First-principles data

| Compound | Symmetry | System | Theory | Remark | Result |
|---|---|---|---|---|---|
| triclinic KIr(HF2)F4 | P1, triclinic | - | r2SCAN meta-GGA | - | field gradient Vzz (Ir) -15.7 ×10²¹ V/m²; field gradient's asymmetry (Ir) 0.40 |
| monoclinic La4AuPTe2 | P2/m, monoclinic | - | r2SCAN+rVV10 | - | field gradient Vzz (Au) -20.1 ×10²¹ V/m²; field gradient's asymmetry (Au) 0.41; quadrupole coupling size (Au) 266 MHz; highest NQR line (Au) 137 MHz |
| KHg2RhBr8 | P-1 | - | r2SCAN+rVV10 | - | field gradient Vzz (Hg) -21.2 ×10²¹ V/m²; field gradient's asymmetry (Hg) 0.85 |
| monoclinic VRh2Pt6 | C2/m, monoclinic | - | r2SCAN + SOC | - | orbital moments (spins along b, Rh) 0.022 μB; orbital moments (spins along [1 0 0.84], V) 0.035 μB; orbital moments (spins along [1 0 0.84], Rh) 0.013 μB |
| Ruddlesden–Popper SrLa2Fe2O7 | I4/mmm, tetragonal | - | r2SCAN + SOC | - | magnetic anisotropy constant -0.17 MJ/m³; magnetic anisotropy energy -0.083 meV per magnetic atom |
| tetragonal MnCoAl2 | P4/mmm, tetragonal | neutral manganese vacancy, under manganese-rich conditions | r2SCAN meta-GGA | ends as Co on Mn's site beside a vacancy of Co | formation energy 1.11 eV |
| trigonal Bi2Sn2Te5 | P-3m1, trigonal | - | HSE06 + SOC | - | undoped Seebeck coefficient with scattering by density of states (300 K) -8 μV/K |
| rhombohedral InTa6Cl18 | R-3, rhombohedral | - | r2SCAN meta-GGA | - | net magnetic moment 0.00 μB/atom |
| monoclinic KHgSbSe3 | P21/m, monoclinic | - | r2SCAN+rVV10 | - | quadrupole coupling size (Hg) 142 MHz; highest NQR line (Hg) 71.7 MHz |
| amorphous In–Ga–Zn–O (14.3 at.% In, 14.3 at.% Ga, 14.3 at.% Zn and 57.1 at.% O) | - | substitutional tantalum impurity at the indium site, site-to-site average | HSE06 hybrid DFT | this method failed its lab check; a learned potential made the glass; only 1 of 6 sites gave a value | transition level below conduction band (+1/0) -0.02 eV |
| monoclinic In6Se7 | P21/m, monoclinic | - | r2SCAN + SOC | The undoped crystal's own electrons and holes change the coefficient by 10 μV/K or more up to 10¹⁹ per cm³ at 300 K, up to 10¹⁹ at 600 K and up to 10²⁰ at 900 K, and the second set's often at heavier doping and lower temperature too. Those values, of which some even have their sign reversed, hang on the gap, and on giving electrons and holes the same relaxation time. r2SCAN usually makes a gap too narrow. HSE06 gives these bands a gap of 0.30 eV | undoped Seebeck coefficient (second, 900 K) 9 μV/K |
| monoclinic KCu3Te2 | C2/m, monoclinic | hydrogen in an interstitial position | DD-RSH-CAM | - | transition level above valence band (0/-1) 0.39 eV; transition level below conduction band (0/-1) 1.44 eV |
| film of orthorhombic W2C(010) on cubic ErAuSn(110) | - | - | r2SCAN+rVV10 | this method failed a lab check: work of separation | work of separation 3.24 J/m² |
| cubic CeO2 | - | oxygen self-interstitial, in the growth limit that most favours this defect | r2SCAN with HSE06 band edges | further charges may be stable | formation energy with Fermi level at valence band top (charge +4) 1.16 eV; formation energy with Fermi level at valence band top (charge +3) 0.76 eV; formation energy with Fermi level at valence band top (charge +2) 0.63 eV |
| triclinic SrAsO3 | P1, triclinic | - | r2SCAN meta-GGA | - | rms displacement along one axis at 298 K (Sr) 0.112 Å; rms displacement along one axis at 298 K (As) 0.103 Å; rms displacement along one axis at 298 K (O) 0.135 Å |
| Y2ScAuN | P4/mmm | 197Au Mössbauer spectrum | r2SCAN meta-GGA | - | quadrupole splitting (Au) 2.84 mm/s; field gradient Vzz (Au) 26.8 ×10²¹ V/m²; field gradient's asymmetry (Au) 0.00 |